formula  method  remark  computed Tauc gap [eV]  refractive index at a wavelength of 633 nm
a-HfZrON (31 at.% Hf, 3.1 at.% Zr, 61.3 at.% O and 4.6 at.% N)  r²SCAN with HSE06's shift  a learned potential made the glass  4.32  2.162